DFT results

With GGA-PBEsol, we obtain for the (0001) surface of AgMg3 (space group P63/mmc) (4.9 Å film) an electron work function of 3.8 eV.
Calculations on the (100) TiNb surface (space group Cmmm) (8.2 Å slab) with GGA-PBE yield an electron work function of 3.5 eV.